hexagonal AlCd2 (P-62m) was studied in PET-OMAD-S (machine-learned potential), where its minimum optical phonon frequency ω_min at the Γ point (imaginary modes negative) equals 28.62 1/cm.